Calculated properties

low-density amorphous InGaZnO4 (4.75 g/cm³), Zn atom (bonded to 4 O; 3.57 Å from the defect) at an O vacancy (charge 0; the missing O was bonded to 3 In and 1 Ga; nearest metals In at 2.0 Å, Ga at 2.0 Å, In at 2.2 Å, In at 2.5 Å and Zn at 3.5 Å); DFT (r2SCAN) (remark: not checked against measurements; a learned potential made the glass; with the core hole its sign may differ); initial-state Zn 1s binding-energy shift (relative to its element's mean in the defect-free film) 0.29 eV; initial-state Zn 1s binding-energy shift (relative to the same atom without the defect) 0.00 eV